Computed values

Tb4CoCd (space group F-43m) was studied in r²SCAN (remark: metallic, and in good metals electrons carry most of the heat), where its electronic heat conductivity λe at 300 K by the Wiedemann–Franz–Lorenz law equals 4.6 W m-1 K-1, its bulk/shear modulus ratio equals 2.24, its speed of longitudinal sound waves equals 3.27 km s⁻¹, its transverse speed of sound equals 1.73 km s⁻¹, its average elastic wave velocity vm equals 1.94 km s⁻¹, its characteristic Debye temperature Θ equals 197 K and its κ_min equals 0.44 W m-1 K-1.